Si0.5Ge0.5(100)-(2×1), with one H on each dimer atom versus amorphous SiO2 with 4.1 OH per nm², initial uptake of Mo(CO)6 with no inhibitor, precursor at 10 Pa by transition-state theory on HSE06-D3(BJ)//r2SCAN+rVV10 (no better than guessing on published processes) (remark: r2SCAN+rVV10 missed its lab check on sticking probabilities; first steps on ideal surfaces, not a film's selectivity; one patch of a glass that a learned potential made; the slab has a lower form; this approach missed its lab check on selectivity) -> log10 of the uptake rate on H-terminated SiGe over that on SiO2 (150 °C) -4.7, log10 of the uptake rate on H-terminated SiGe over that on SiO2 (250 °C) -3.6, log10 of the uptake rate on H-terminated SiGe over that on SiO2 (350 °C) -2.8